| Compound | Space group | Case | Functional | Remark | Result |
|---|---|---|---|---|---|
| N in place of one Si atom 2.5 Å below the Si-terminated tetragonal WSi2(112) surface | - | N relaxes off the site | RPBE on rescaled rev-vdW-DF2 geometries | the same calculation in rev-vdW-DF2 missed its lab check on pure metals; metastable, as a structure with a displaced host atom lies lower | reaction energy of N-for-Si substitution by NH3 gas, with 3/2 H2(g) and solid Si as by-products 3.29 eV; seg. energy (ref. like site at depth 4.4 Å, negative favors this site) -1.11 eV |
| aqueous-phase ligand substitution step [Pb(NH3)3(H2O)2]²⁺ + NH3 ⇄ [Pb(NH3)4(H2O)]²⁺ + H2O | - | - | PBE0-D3(BJ)/SMD//B3LYP-D4 with no outer waters | the same calculation in ωB97M-V/SMD missed its lab check; the method's mean absolute error on like measurements is 8.8 log units | binding constant expressed as log10 K at 25 °C 1.0 |
| Si(001)/nitrided SiO2/HfO2 stack | - | model's 21 O atoms bonded to two Si in the amorphous SiO2 on the channel's upper face in a stack | PBEsol on HSE06 geometries | atoms' shifts narrowly missed their lab check; one small model of the interface | mean initial-state O 1s binding energy relative to its average within the amorphous SiO2 film on the top face of the channel 0.01 eV; min. ΔEB(O 1s) (initial state, relative to mean EB inside amorphous SiO2 on the channel top surface) -0.42 eV; maximum initial-state (IS) O 1s core-level binding-energy shift, with zero at the mean line inside the a-SiO2 film on the top surface of the channel 0.36 eV |
| TiN (100), bare | - | reaction MoCp2H2 → MoH2(C5H5)* + C5H5* (MoCp2H2 = bis(cyclopentadienyl)dihydridomolybdenum) at a full inhibitor layer of bis(dimethylamino)dimethylsilane (bound by SiMe2(NMe2)2 → SiC4H12N* + C2H6N*; 1.1 per nm²), less one molecule per cell,, 1.78 nm² cell, gas at 10 Pa | transition-state theory on rev-vdW-DF2//r²SCAN+rVV10 | not checked against measurements; a spectator ligand has slipped on or left its metal; an unconfirmed saddle; its electronic state is in doubt; with estimated vibrations | Arrhenius parameter Ea for the rate constant from the adsorbed state at 250 °C 1.64 eV; common logarithm of the forward reaction rate coefficient (per second, from the adsorbed state) at 250 °C -2.7; lg(k_rev/s⁻¹), T = 250 °C -4.7; decadic logarithm of the reaction probability per incident molecule at 250 °C -3.9 |
| CH3I on Al/Ir-terminated IrAl(110) | - | - | r²SCAN+rVV10//rev-vdW-DF2 | the same calculation in rev-vdW-DF2 missed its lab check on binding energies | harmonic Gibbs free energy of adsorption at 10 Pa and 200 °C 0.05 eV; harmonic Gibbs free energy of adsorption at 10 Pa and 300 °C 0.28 eV; harmonic Gibbs free energy of adsorption at 10 Pa and 400 °C 0.50 eV |
| ZnO (wurtzite), Mg content 25% of all cation sites, Mg in alternate (0001) layers only | - | stress-free, Zn36Mg12O48 cell | HSE06 | the same calculation in r2SCAN+rVV10 missed its lab check | ion-clamped dielectric constant perpendicular to c 3.44; electronic contribution-only relative permittivity ε∞,33, 3 ∥ c 3.47 |
| the gas-phase dissociative electron attachment e⁻ + SiEtCl → SiCl⁻ + C2H5 | - | - | PBE0-D3(BJ)//ωB97X-D3(BJ) | not checked against measurements | thermochemical threshold Eth(0 K) 1.54 eV |
| bare α-Al2O3 (0001) substrate | - | surface Al atom (bonded to 6 O; 0.7 Å below the adsorbate-free surface's top heavy atom) beside reacted GeCl4 (split into Cl3Ge (on Al and O) and Cl (on Al)), coverage 0.73 per nm² | r²SCAN on r²SCAN+rVV10 geometries | other products may be lower | Al Bader charge (ground state) 2.49 e; final-state Bader charge of Al, including the core-hole charge 2.93 e |
| a free-standing (111) film of 5 cation layers cut from cubic P-43m HfO2 | - | at -6% biaxial strain, bare, held to its symmetry | r²SCAN+rVV10 | this method missed its lab check; keeps its phase only while its symmetry is held | expansion (+) or contraction (−) of the 1–2 cation layer spacing relative to bulk (numbering starts at the face the polarization points toward) -4.8 %; expansion (+) or contraction (−) of the 2–3 cation layer spacing relative to bulk (numbering starts at the face the polarization points toward) -2.2 %; expansion (+) or contraction (−) of the 3–4 cation layer spacing relative to bulk (numbering starts at the face the polarization points toward) -2.3 %; expansion (+) or contraction (−) of the 4–5 cation layer spacing relative to bulk (numbering starts at the face the polarization points toward) -2.5 % |
| decomposition of adsorbed CHCCH to adsorbed CHC and adsorbed CH on the Ru(10-11) surface | - | - | RPBE//rev-vdW-DF2 | no saddle, as the path falls straight to the products | E_max(proposed path) − E(adsorbed reactant) 0.77 eV |
| the gas-phase dissociative electron attachment e⁻ + TeO2(OH)2 → TeO(OH)2⁻ + O | - | - | r²SCAN-D4//ωB97X-D3(BJ) | not checked against measurements | thermochemical threshold Eth(0 K) 1.00 eV |
| low-density amorphous structure of InGaZnO4 at 5.24 grams per cubic centimetre | - | O atom (bonded to 2 In and 1 Zn; 3.76 Å from the defect) at an O vacancy (charge +2; the missing O was bonded to 1 In, 1 Ga and 1 Zn; nearest metals Zn at 2.2 Å, Ga at 3.0 Å, Zn at 3.4 Å, In at 3.4 Å and Zn at 3.4 Å) | r2SCAN | not checked against measurements; a learned potential made the glass; the structure isn't a minimum in HSE06; includes a lasting rearrangement of the glass; without the cell's charged background, about 0.2 eV higher per unit of positive charge; with the core hole its sign may differ | initial-state ΔBE(O 1s) vs. the O mean in the defect-free film -0.62 eV; initial-state O 1s core-level shift (CLS) from the same atom's binding energy in the pristine structure -0.42 eV |
| orthorhombic Si2N2O | Cmc2_1, no. 36 | O on the N site, charge 0, spin 1/2, about C1 symmetry, nucleus: O with 2 Si at 1.62 to 1.63 Å, 1.62 Å from the atom with the most spin | HSE06 | this charge is never the stable one | isotropic part of the ¹⁷O hyperfine tensor -37.1 MHz; A_dip(¹⁷O) (A∥ = A_iso + 2A_dip) -14.5 MHz; electric quadrupole interaction constant eQV_zz/h of O-17 -4.43 MHz; quadrupolar asymmetry parameter ηQ 0.57; spin-up minus spin-down electron count in the atom's Voronoi cell 0.087 electrons; integrated s spin density inside the atomic PAW sphere 0.004 electrons |
| an isolated pair of neutral Be and Fe atoms | - | lowest electronic state found, relative to the separate atoms | scalar-relativistic MP2 | not checked against measurements | E_int at R = 0.1 Å 7556.2 eV; E_int at R = 0.125 Å 5293.0 eV; E_int at R = 0.15 Å 3886.4 eV; E_int at R = 0.2 Å 2260.7 eV; E_int at R = 0.25 Å 1397.4 eV; E_int at R = 0.3 Å 907.3 eV |
| alpha-Si3N4 | - | Fe substituting for Si, on the 6c site with 4 N neighbours at a mean 1.74 Å | DD-RSH-CAM | less sure for a partly filled d or f shell; this method missed its lab check | (0/1−) acceptor level above the valence band 1.35 eV; (0/1−) acceptor level below the conduction band 5.90 eV; (1−/2−) double acceptor level above the valence band 4.96 eV; (1−/2−) double acceptor level below the conduction band 2.29 eV |
| aqueous-phase ligand substitution step [Ba(H2O)9]²⁺ + NH3 ⇄ [Ba(NH3)(H2O)8]²⁺ + H2O | - | - | ωB97M-V/SMD//B3LYP-D4 with 12 explicit outer waters | this method missed its lab check; the method's mean absolute error on like measurements is 1.8 log units | binding constant expressed as log10 K at 25 °C -0.2; ΔrG° at 25 °C 1.1 kJ/mol |